## fluorinated bixbyite-type Y2O3(111) with 3.1 F atoms/nm² in bridge sites, surface Y atom (bonded to 5 O and F, and to Cl of the adsorbate; 1.4 Å below the adsorbate-free surface's top heavy atom; one of 2 alike) beside reacted MoO2Cl2 (split into ClMoO2 (on O and Y) and Cl (on Y)), coverage 0.52 per nm²
r²SCAN ΔSCF on r²SCAN+rVV10 geometries results
remark: its lab check passed, but had no case like this; other products may be lower; less sure for a transition metal in a compound
binding energy offset of the yttrium 3d5/2 photoemission peak from the substrate's own peak: 0.67 eV
initial-state term of ΔEB(Y 3d5/2) relative to the substrate line: 0.68 eV
relaxation contribution to the Y 3d5/2 chemical shift with respect to the substrate peak: -0.01 eV